DFT results

1. O′3-type Co2Na3O6Sb: PET-OMat-S (machine-learned potential) (remark: doubtful: the cell is unstable against strain in DFT) isotropic shear modulus μ (Hill approximation) 58.08 GPa, Hill Young's modulus EH 145.4 GPa, νH 0.252, aggregate compressional wave velocity VP 5.988 km/s, shear sound speed (polycrystalline) 3.449 km/s, Debye characteristic temperature from elastic data 505.6 K
2. tetragonal Li2Rb2STe (space group P4mm): r2SCAN isotropic shear modulus μ (Hill approximation) 12.95 GPa, Hill Young's modulus EH 32.67 GPa, elastic stiffness coefficient c11 43.46 GPa, elastic stiffness coefficient c12 10.37 GPa, elastic stiffness coefficient c13 15.24 GPa, elastic stiffness coefficient c33 36.59 GPa